Compound; Symmetry; System; Method; Remark; Result
PdPt2La3Mg3; No. 189; (0001) in-plane biaxial strain of +1%, no out-of-plane cell relaxation; r²SCAN; -; "nearest-neighbor distance averaged over all atoms 2.943 angstrom; minimum first-shell coordination distance d_min of Mg 2.757 angstrom; first-shell Mg bond distance (max.) 3.512 angstrom"
Sn2AgSe3; No. 71; (001) in-plane biaxial strain of +2%, no out-of-plane cell relaxation; r²SCAN; -; "nearest-neighbor distance averaged over all atoms 2.935 angstrom; minimum first-shell coordination distance d_min of Sn 2.936 angstrom; first-shell Sn bond distance (max.) 2.950 angstrom"
Al4Ga3N3As4; No. 44; [010]–[001] shear strain: +2.25%; r²SCAN; -; "nearest-neighbor distance averaged over all atoms 2.159 angstrom; minimum first-shell coordination distance d_min of Al 2.009 angstrom; first-shell Al bond distance (max.) 2.391 angstrom"
rock-salt BaO; No. 225; [001]–[110] shear strain: +1.5%; HSE; -; "nearest-neighbor distance averaged over all atoms 2.764 angstrom; minimum first-shell coordination distance d_min of O 2.764 angstrom; first-shell O bond distance (max.) 2.764 angstrom"
LiN3; No. 166; [0001]–[1-100] shear strain: +3.38%; GGA-PBEsol; -; "nearest-neighbor distance averaged over all atoms 1.435 angstrom; minimum first-shell coordination distance d_min of Li 2.197 angstrom; first-shell Li bond distance (max.) 2.242 angstrom"
NbCoSi; F-43m; on the lattice of MoCoSi; GGA-PBEsol; -; "nearest-neighbor distance averaged over all atoms 2.377 angstrom; avg. NN distance at the Nb site (4 neighbors) 2.377 angstrom"
Cu4Zn5; I4/mmm; +2% biaxial strain in the (001) plane, other dimensions held; r²SCAN; -; "nearest-neighbor distance averaged over all atoms 2.581 angstrom; minimum first-shell coordination distance d_min of Zn 2.577 angstrom; first-shell Zn bond distance (max.) 2.883 angstrom"
Ag4Mg6Ba; No. 187; [11-20]–[0001] shear strain: +6.75%; r²SCAN; -; "nearest-neighbor distance averaged over all atoms 2.862 angstrom; minimum first-shell coordination distance d_min of Ag 2.737 angstrom; first-shell Ag bond distance (max.) 2.982 angstrom"
Ge2TeS3; C2; +1% uniaxial strain along [010], other dimensions held; HSE; -; "nearest-neighbor distance averaged over all atoms 2.288 angstrom; minimum first-shell coordination distance d_min of Ge 2.231 angstrom; first-shell Ge bond distance (max.) 2.242 angstrom"
ZnCdMg2Te4; No. 121; (001) in-plane biaxial strain of +2%, no out-of-plane cell relaxation; HSE; -; "nearest-neighbor distance averaged over all atoms 2.763 angstrom; minimum first-shell coordination distance d_min of Te 2.714 angstrom; first-shell Te bond distance (max.) 2.867 angstrom"
Ti4IrCo; P4/mmm; +1.2% shear strain between [100] and [001]; GGA-PBEsol; -; "nearest-neighbor distance averaged over all atoms 2.598 angstrom; minimum first-shell coordination distance d_min of Ti 2.551 angstrom; first-shell Ti bond distance (max.) 3.324 angstrom"
GaHgZr2; No. 123; lattice fixed to that of Zr2HgAl; r²SCAN; -; "nearest-neighbor distance averaged over all atoms 2.963 angstrom; avg. NN distance at the Ga site (12 neighbors) 2.973 angstrom"
Fe5Cr3; No. 65; (001) in-plane biaxial strain of +2%, no out-of-plane cell relaxation; GGA-PBEsol; doubtful; "nearest-neighbor distance averaged over all atoms 2.472 angstrom; minimum first-shell coordination distance d_min of Cr 2.460 angstrom; first-shell Cr bond distance (max.) 2.531 angstrom"
Sn2CoRhBa; No. 129; lattice fixed to that of BaRhIrSn2; r²SCAN; -; "nearest-neighbor distance averaged over all atoms 2.852 angstrom; avg. NN distance at the Co site (5 neighbors) 2.676 angstrom"
NaBaLaBr6; P3; +1% biaxial strain in the (0001) plane, other dimensions held; HSE; -; "nearest-neighbor distance averaged over all atoms 3.152 angstrom; minimum first-shell coordination distance d_min of La 3.135 angstrom; first-shell La bond distance (max.) 3.199 angstrom"
InNi4Gd; No. 216; lattice fixed to that of UNi4In; GGA-PBEsol; -; "nearest-neighbor distance averaged over all atoms 2.574 angstrom; avg. NN distance at the Gd site (16 neighbors) 2.902 angstrom"
MnCu2; Pnma; on the lattice of MnPt2; GGA-PBEsol; -; "nearest-neighbor distance averaged over all atoms 2.700 angstrom; avg. NN distance at the Cu site (12 neighbors) 2.725 angstrom"
InFe2; No. 164; lattice fixed to that of Fe2Al; r²SCAN; -; "nearest-neighbor distance averaged over all atoms 2.463 angstrom; avg. NN distance at the In site (14 neighbors) 2.674 angstrom"
AlGaZn2La; No. 44; (001) in-plane biaxial strain of +1%, no out-of-plane cell relaxation; r²SCAN; -; "nearest-neighbor distance averaged over all atoms 2.682 angstrom; minimum first-shell coordination distance d_min of Al 2.570 angstrom; first-shell Al bond distance (max.) 2.623 angstrom"
HgZnCdMgTe4; No. 25; +2% [010] uniaxial strain, lateral dimensions fixed; r²SCAN; -; "nearest-neighbor distance averaged over all atoms 2.783 angstrom; minimum first-shell coordination distance d_min of Te 2.692 angstrom; first-shell Te bond distance (max.) 2.854 angstrom"
Sc2AlCo3; R-3m; on the lattice of Sc2FeCo3; r²SCAN; -; "nearest-neighbor distance averaged over all atoms 2.563 angstrom; avg. NN distance at the Al site (6 neighbors) 2.421 angstrom"
InGa3As2Bi2; Pmm2; on the lattice of InGa3As2Sb2; r²SCAN; -; "nearest-neighbor distance averaged over all atoms 2.548 angstrom; avg. NN distance at the Bi site (4 neighbors) 2.694 angstrom"
GeC; Imm2; on the lattice of SiC; rev-vdW-DF2; -; "nearest-neighbor distance averaged over all atoms 1.727 angstrom; mean first-shell distance ⟨R⟩ for the Ge site 1.794 angstrom"
Cu2NbTi3; No. 123; (100) in-plane biaxial strain of +2.4%, no out-of-plane cell relaxation; GGA-PBEsol; -; "nearest-neighbor distance averaged over all atoms 2.716 angstrom; minimum first-shell coordination distance d_min of Ti 2.680 angstrom; first-shell Ti bond distance (max.) 3.235 angstrom"